First-principles data

crystal & symmetry & system & functional & remark & result \\
\hline
BaAg$_{2}$GeS$_{4}$ & I$\bar{4}$2m & - & r²SCAN+rVV10 & - & A({001})/A$_{total}$ from the Wulff construction 24.1 % \\
BaPbOTe & Pnma & - & r²SCAN+rVV10 & - & shear modulus of elasticity 21 GPa; Young modulus 51 GPa \\
TmAgMo$_{2}$O$_{8}$ & P4/nnc & - & DFT-HSE06 & 4f levels left out & calculated minimum direct band gap 4.32 eV \\
Sr2ScNbO6 & P21/c & (001) surface & HSE06, as a correction to r²SCAN & from the mean of two faces 1.9 eV apart; about 1.5 eV more on a face of like energy & electron affinity (EA) from the HSE06 hybrid functional 1.27 eV; HSE06 ionization potential of the most stable surface 5.90 eV \\
bismuth oxysulphide & Pnnm & Li interstitial & a hydrogen-like model (on r²SCAN's band mass) & a hydrogen-like estimate & donor ionization energy ΔE$_{D}$ from the conduction band edge 0.00 eV; deepest defect transition level, from the nearer of the VBM and CBM 0.00 eV \\
AlSbSe$_{3}$ & Cmc2$_{1}$ & - & G0W0 with spin-orbit coupling & - & calculated energy gap 2.1 eV \\
ScZr$_{2}$Sb & Cmcm & - & r²SCAN+rVV10 & - & density ρ 6.24 g cm⁻³; energy above the convex hull of competing phases 2 meV atom⁻¹; E$_{coh}$ per atom 5.39 eV per atom; density of states at the Fermi level 0.87 per eV per atom \\
Lu$_{2}$ZrO$_{5}$ & Cmcm & neutral Lu vacancy, lutetium chemical potential at its upper limit & DFT-r2SCAN & - & energy of formation 13.6 eV \\
Ca2VO4 & Pbam & - & r²SCAN+U & the magnetic order is undecided & maximum on-site magnetic moment 0.80 Bohr magnetons; magnetisation μ$_{0M}$ 0.14 T; energy change from FM to the most stable non-FM ordering 0.0 meV per magnetic atom \\
Y$_{6}$Bi$_{17}$TiO$_{36}$ & P1 & - & DFT-r2SCAN & the magnetic order is undecided & maximum on-site magnetic moment 0.06 Bohr magnetons; magnetisation μ$_{0M}$ 0.01 T \\
KNd$_{2}$CuS$_{4}$ & Cmcm & (130) slab & DFT-r2SCAN & may be polar & surface energy per unit area 0.7 J/m2 \\
TaV2C & Cmcm & - & DFT-r2SCAN & - & volume 12 Å³ per atom \\
Mg2CdWO6 & R3, No. 146 & - & DFT-HSE06 & - & calculated energy gap 4.2 eV \\
ScNiZn & Pnma & (112) slab, non-spin-polarized & r²SCAN+rVV10 & - & electron work function 4.0 eV \\
KAu & Pm-3m & - & DFT-r2SCAN & with spin-orbit coupling & energy above the convex hull of competing phases 53 meV atom⁻¹ \\
ordered SrSe$_{0.25}$S$_{0.75}$ & C2/m & - & r²SCAN+rVV10 & - & shear modulus of elasticity 35 GPa; Young modulus 85 GPa \\
Hf$_{3}$ZnN & Cmcm & (001) slab & DFT-r2SCAN & - & surface energy per unit area 2.2 J/m2 \\
Pb4Hf3TiO12 & Pm & - & DFT-r2SCAN & - & self-trapped electron level depth 1.47 eV; self-trapping energy E$_{ST}$ for electrons 0.66 eV; self-trapping energy E$_{ST}$ of an electron polaron on a metal or metalloid atom 0.66 eV \\
Cu$_{15}$Ge$_{4}$ & I$\bar{4}$3d & - & DFT-PBEsol & - & density ρ 8.95 g cm⁻³; energy above the convex hull of competing phases 10 meV atom⁻¹; density of states at the Fermi level 0.20 per eV per atom \\
Sr$_{23}$MgNi$_{24}$O$_{72}$ & P1 & non-spin-polarized & r²SCAN+U & - & density ρ 5.30 g cm⁻³ \\
Mn$_{3}$Ga$_{4}$ & C2/m & - & DFT-r2SCAN & - & volume 16 Å³ per atom \\
cobalt digermanide & Cmce & (111) slab, non-spin-polarized & DFT-PBEsol & - & electron work function 4.6 eV \\
Sr$_{4}$Zr$_{3}$O$_{10}$ & Pbca & - & DFT-r2SCAN & - & volume 15 Å³ per atom \\
cubic caesium silver bismuth chloride & - & (221) slab & r²SCAN+rVV10 & - & surface energy per unit area 0.3 J/m2 \\
LuGG garnet & - & - & DFT-r2SCAN & - & shear modulus of elasticity 92 GPa; Young modulus 237 GPa \\
ZrNi$_{2}$B$_{2}$ & I4/mmm & - & DFT-r2SCAN & - & formation energy from the elements -0.7 eV per atom \\
ordered Bi$_{2}$Te$_{2.5}$S$_{0.5}$ & R$\bar{3}$m & temperature: 700, phases: crystal & r²SCAN+rVV10 & - & AIMD crystal volume at 700 K 34.60 Å³ per atom \\
Gd3InO6 & Ia-3 & - & DFT-r2SCAN & - & calculated energy gap 2.5 eV \\
FeAlTiO$_{5}$ & C2/m & - & r²SCAN+U & - & formation energy from the elements -2.8 eV per atom \\
Pr$_{2}$ZnBi$_{4}$ & P$\bar{4}$m2 & H interstitial & r²SCAN+rVV10 & 4f moments left out & E$_{b}$ of one added H atom -0.53 eV; relaxation volume of one H interstitial 7.1 Å³; change in total magnetization of the cell upon insertion of one H atom 0.00 Bohr magnetons \\
o-zirconium ruthenium phosphide & - & - & DFT-r2SCAN & - & formation energy from the elements -1.2 eV per atom \\
Mn$_{3}$Co$_{4}$Al & I4/mmm & - & DFT-r2SCAN & - & average vacancy-set energy 2.01 eV \\